glassy Al2SiO5, reaction Si-O + HF → Si-F + H-O of one molecule with one Si-O bond, single typical site, bond length 1.7 Å, target Si coordination: 4 O, leaving O coordination: 2 Si and 1 Al, angles to the bond at O: 92°, 139° | r2SCAN on r2SCAN+rVV10 geometries (remark: barely checked against measurements; a learned potential made the glass; other bonds change too; probably about 0.2 eV too low, to judge by coupled cluster on molecules; the search is unsure in glasses with a metal; includes the molecule's move from another atom, where it may react more easily) | activation barrier (from the molecule's lowest state beside the bond): 1.39 eV
Si(110) surface with its remaining dangling bonds terminated by H, reaction SiH2Cl* → SiH* + HCl(g) (elimination from an adsorbed fragment; the group's Cl leaves with one of its own H atoms) at two bonded surface atoms (Si-SiH2Cl and Si-H), 1.25 nm² surface cell | ωB97M-V//r2SCAN+rVV10 (remark: not checked against measurements) | activation barrier: 3.10 eV | reverse barrier (from the adsorbed products): 0.14 eV | overall barrier (largest rise from any state to a later one, desorption included): 3.10 eV
β-Si3N4(0001) surface with 6.0 OH/nm² and 6.0 NH/nm², reaction O-H* + Hf(NMe2)4 → O-Hf(NMe2)3* + HNMe2 (first ligand exchange), 1.50 nm² surface cell | r2SCAN+rVV10 (remark: this method missed its lab check on barriers; no saddle was found; the barrier from the intact adsorbed state is unknown) | activation barrier (from the start of the path): 0.00 eV | overall barrier (largest rise from any state to a later one, desorption included): 0.45 eV
fivefold site of ScF3(100), ligand transfer F* + AlCl(CH3)2 → Cl* + AlF(CH3)2, which hands Cl to a top Sc atom (originally bonded to 5 F), 1.62 nm² surface cell | ωB97M-V//r2SCAN+rVV10 (remark: r2SCAN+rVV10 missed its lab check on barriers; a lower path may exist; no saddle was found) | activation barrier (from the adsorbed state): 2.09 eV
α-cristobalite SiO2(101) with 4.9 single silanols per nm², etch step (*O)3SiF + HBr(g) → (*O)2SiBrF + *OH (HBr breaking the Si-O back bond), 1.63 nm² cell | rev-vdW-DF2//r2SCAN+rVV10 (remark: r2SCAN+rVV10 missed its lab check on barriers) | activation barrier (from the adsorbed state): 1.29 eV | transition-state energy (relative to the separated reactants): 1.00 eV | reverse barrier: 0.14 eV
unmodified α-Al2O3(0001) surface, ligand transfer O* + Hhfac → O-H* + hfac*, which hands hfac to a top Al atom (originally bonded to 3 O), 1.37 nm² surface cell | HSE06-D3(BJ)//r2SCAN+rVV10 (remark: not checked against measurements; a barrierless path may exist; a higher saddle may lie on the way; a lower path may exist; the saddle covers only a later part of the step; the saddle may be that of another motion) | activation barrier (from the start of the path): 0.64 eV | transition-state energy (relative to the separated reactants): -2.02 eV | overall barrier (largest rise from any state to a later one): 0.66 eV
bare Cu(111), reaction MeSO3H → O3SMe* + H* (by O-H scission; MeSO3H = methanesulfonic acid), 0.88 nm² cell | r2SCAN+rVV10 (remark: this method missed its lab check on barriers) | activation barrier (from the adsorbed state): 0.35 eV | transition-state energy (relative to the separated reactants): -0.37 eV
otherwise clean 2×1-reconstructed Si0.5Ge0.5(001), reaction Cl* + H* → HCl(g) (recombinative desorption) at neighbouring atoms of two dimers in one row (Si-Cl and Si-H), 2.46 nm² surface cell | RPBE//r2SCAN+rVV10 (remark: r2SCAN+rVV10 missed its lab check on barriers; no saddle was found; one random arrangement of the alloy) | activation barrier: 2.06 eV
AlN(0001), with three F for every four top Al atoms, etch step *AlF2 + HCl(g) → *AlF2-Cl + H (on 1 N) (HCl splitting its H-Cl bond), 1.00 nm² surface cell | RPBE//r2SCAN+rVV10 (remark: not checked against measurements; a higher saddle may lie on the way; a lower path may exist; the polar slab has an unscreened field; the saddle covers only a later part of the step) | activation barrier (from the adsorbed state): 1.42 eV | transition-state energy (relative to the separated reactants): 0.86 eV
aminated monoclinic HfO2(001) with bridging NH2 at 3.8 per nm² and bridging OH at 3.8 per nm², etch step *Hf + *OH + HI(g) → *Hf-I + H2O(g) (HI turning OH into H2O), 1.06 nm² surface cell | ωB97M-V//r2SCAN+rVV10 (remark: not checked against measurements; the surface is metastable, as it has a lower form) | activation barrier (from the adsorbed state): 0.28 eV | transition-state energy (relative to the separated reactants): -0.03 eV
clean (110) surface of NiAl, reaction HfCl4 → HfCl3* + Cl*, 0.92 nm² supercell | optB88-vdW//r2SCAN+rVV10 (remark: r2SCAN+rVV10 missed its lab check on barriers) | activation barrier (from the adsorbed state): 0.45 eV | transition-state energy (relative to the separated reactants): -0.99 eV
otherwise H-covered Ge(001)-2×1, reaction SbH3(g) → SbH2* + H* (dissociative adsorption) at the two atoms of one dimer (bare Ge and bare Ge), 2.56 nm² cell | HSE06-D3(BJ)//r2SCAN+rVV10 (remark: r2SCAN+rVV10 missed its lab check on barriers) | activation barrier (from the adsorbed state): 0.59 eV | transition-state energy (relative to the separated reactants): -0.35 eV | reverse barrier: 1.91 eV
glassy Si2N2O, reaction Si-N + NH3 → Si-NH2 + H-N of one molecule with one Si-N bond, avg. over 3 typical bond sites | r2SCAN+rVV10 (remark: barely checked against measurements; a learned potential made the glass; probably about 0.2 eV too low, to judge by coupled cluster on molecules; at some sites the attacked bond doesn't fully break; at some sites a higher saddle may lie on the way; at some sites it includes the molecule's move from another atom, where it may react more easily) | activation barrier (from the molecule's lowest state beside the bond): 1.99 eV
a-TiO2 with an OH site density of 4.1 sites/nm², reaction Ru(chd)(CO)3 → Ru(chd)(CO)2* + CO (Ru(chd)(CO)3 = tricarbonyl(1,3-cyclohexadiene)ruthenium), 1.46 nm² supercell | optB88-vdW//r2SCAN+rVV10 (remark: r2SCAN+rVV10 missed its lab check on barriers; a lower path may exist; one patch of a glass that a learned potential made) | activation barrier (from the adsorbed state): 1.73 eV | transition-state energy (relative to the separated reactants): 0.62 eV
clean Si(001)-(2×1) with one top-layer Ga neighbour that is not bonded to the reaction site, at the nearest like site, reaction PH3(g) → PH2* + H* (dissociative adsorption) at the two atoms of one dimer (bare Si and bare Si), 2.36 nm² surface cell | HSE06-D3(BJ)//r2SCAN+rVV10 (remark: r2SCAN+rVV10 missed its lab check on barriers; the adsorbed state is at another site) | activation barrier (from the adsorbed state): 0.87 eV
pristine mixed-dimer-terminated InP(001)-2×4, reaction AsH2C(CH3)3(g) → AsHC(CH3)3* + H* (dissociative adsorption; AsHC(CH3)3 goes to the In atom and H to the P atom) at the two atoms of one dimer (bare In and bare P), 2.77 nm² surface cell | ωB97M-V//r2SCAN+rVV10 (remark: r2SCAN+rVV10 missed its lab check on barriers) | activation barrier (from the adsorbed state): 1.35 eV | transition-state energy (relative to the separated reactants): 0.42 eV | reverse barrier: 1.60 eV | overall barrier (largest rise from any state to a later one): 1.35 eV
amorphous SiBCN network in which 8% of the atoms are hydrogen (simulation cell Si28B24N54C8H10), reaction B-N + NH3 → B-NH2 + H-N of one molecule with one B-N bond, attack on B bonded to 2 N and 1 C at one representative 1.45 Å bond, displacing N bonded to 1 B and 2 Si at 104° and 116° to the breaking bond | PBE0-D3(BJ) on r2SCAN+rVV10 geometries (remark: barely checked against measurements; the glass is a bond-switching model; other bonds change too; this glass's gap and easiest reactions may be those of defects; probably about 0.2 eV too low, to judge by coupled cluster on molecules; includes the molecule's move from another atom, where it may react more easily; the attacked bond doesn't fully break) | activation barrier (from the molecule's lowest state beside the bond): 3.54 eV
Pt(111) with a terrace Cl coverage of 0.9 nm⁻², etch step *Pt + *Cl → PtCl(g) (the Pt is an adatom, and takes Cl from the terrace), 1.07 nm² surface cell | rev-vdW-DF2//r2SCAN+rVV10 (remark: not checked against measurements; its electronic state is in doubt; the saddle may be that of another motion) | activation barrier: 0.13 eV | reverse barrier (from the adsorbed products): 0.58 eV
bare tungsten(110), reaction C2H3O2* + H2 → AcOH + H* at a full inhibitor layer of acetic acid (bound by AcOH → C2H3O2* + ½ H2; 7.4 per nm²), 1.48 nm² supercell | RPBE//r2SCAN+rVV10 (remark: r2SCAN+rVV10 missed its lab check on layers' densities and losses) | activation barrier (from the adsorbed state): 2.15 eV | transition-state energy (relative to the separated reactants): 2.17 eV | largest barrier from a minimum on the path itself: 1.45 eV | reaction energy (from the separated reactants to the adsorbed products): 1.12 eV | reaction energy (from the separated reactants to the separated products): -0.09 eV | desorption energy of the gaseous product: -1.21 eV
a-MoO3 surface (4.1 OH nm⁻²) representing the native oxide of molybdenum, reaction Ru(C6H6)(chd) → C12H13Ru* + H* (by C-H scission; Ru(C6H6)(chd) = (benzene)(1,3-cyclohexadiene)ruthenium), 1.46 nm² supercell | optB88-vdW//r2SCAN+rVV10 (remark: r2SCAN+rVV10 missed its lab check on barriers; a lower path may exist; its electronic state is in doubt; one patch of a glass that a learned potential made) | activation barrier (from the adsorbed state): 1.66 eV | transition-state energy (relative to the separated reactants): -0.26 eV
TiN(111), with a full layer of NH in the places of the next N, reaction N-H* + N-TiCl3* → (N)2TiCl2* + HCl (later ligand exchange; following N-H* + TiCl4 → N-TiCl3* + HCl; the grafted Ti is bonded to one N and two NH of the surface), 0.93 nm² cell | rev-vdW-DF2//r2SCAN+rVV10 (remark: r2SCAN+rVV10 missed its lab check on barriers) | activation barrier (from an intermediate): 0.55 eV | reverse barrier (from an intermediate): 0.39 eV | overall barrier (largest rise from any state to a later one, desorption included): 0.85 eV
bare ruthenium(0001), reaction MeSH → SMe* + H* (by S-H scission; MeSH = methanethiol), 1.01 nm² supercell | rev-vdW-DF2//r2SCAN+rVV10 (remark: r2SCAN+rVV10 missed its lab check on barriers) | activation barrier (from the adsorbed state): 0.18 eV | transition-state energy (relative to the separated reactants): -1.39 eV
β-ZrF4(100), ligand transfer F* + AlCl(CH3)2 → CH3* + AlFCl(CH3), which hands CH3 to a top Zr atom (originally bonded to 6 F), 1.54 nm² cell | HSE06-D3(BJ)//r2SCAN+rVV10 (remark: r2SCAN+rVV10 missed its lab check on barriers; a higher saddle may lie on the way; the barrier may be largely the molecule's release from another site) | activation barrier (from the adsorbed state): 0.93 eV | transition-state energy (relative to the separated reactants): -0.81 eV | reverse barrier (from the adsorbed products): 0.61 eV | overall barrier (largest rise from any state to a later one, desorption included): 2.13 eV
H-free amorphous silicon oxycarbide with 9 at.% C (Si42C10O64 model), reaction Si-O + H2O → Si-OH + H-O of one molecule with one Si-O bond, for one 1.67 Å Si–O bond chosen for its low-energy transition state, attacked Si coordinated by 4 O, leaving O by 2 Si, Si–O–Si angle 133° | r2SCAN on r2SCAN+rVV10 geometries (remark: barely checked against measurements; the glass is a bond-switching model; other bonds change too; probably about 0.2 eV too low, to judge by coupled cluster on molecules; includes the molecule's move from another atom, where it may react more easily) | activation barrier (from the molecule's lowest state beside the bond): 0.67 eV
model native oxide of Cu: Cu2O(100), bridging OH coverage 5.6 per nm², reaction Ru(chd)(CO)3 → Ru(chd)(CO)2* + CO (Ru(chd)(CO)3 = tricarbonyl(1,3-cyclohexadiene)ruthenium), 1.43 nm² supercell | r2SCAN+rVV10 (remark: this method missed its lab check on barriers) | activation barrier (from the adsorbed state): 1.04 eV | transition-state energy (relative to the separated reactants): 0.26 eV
otherwise bare Si(001)-2×1 surface with a full top layer of As atoms, reaction Sb (adatom) + As (top layer) → Sb (top layer) + As (adatom) (an adatom's exchange into the top layer), 2.36 nm² surface cell | RPBE//r2SCAN+rVV10 (remark: not checked against measurements; a lower path may exist) | activation barrier: 1.45 eV | reverse barrier: 0.31 eV
clean GaP(110), reaction Si (adatom) + Ga (top layer) → Si (top layer) + Ga (adatom) (an adatom's exchange into the top layer), 1.25 nm² cell | RPBE//r2SCAN+rVV10 (remark: not checked against measurements) | activation barrier: 0.46 eV | reverse barrier: 1.63 eV | overall barrier (largest rise from any state to a later one): 0.47 eV
bare molybdenum(110), reaction Ti(NMe2)4 → Ti(NMe2)3* + NMe2* (Ti(NMe2)4 = tetrakis(dimethylamido)titanium), 1.12 nm² supercell | rev-vdW-DF2//r2SCAN+rVV10 (remark: r2SCAN+rVV10 missed its lab check on barriers) | activation barrier (from the adsorbed state): 0.47 eV | transition-state energy (relative to the separated reactants): -2.63 eV
clean (110) surface of InP, reaction N (adatom) + P (top layer) → N (top layer) + P (adatom) (an adatom's exchange into the top layer), 1.47 nm² surface cell | HSE06-D3(BJ)//r2SCAN+rVV10 (remark: not checked against measurements; its electronic state is in doubt) | activation barrier (from an intermediate): 2.35 eV | reverse barrier (from an intermediate): 2.11 eV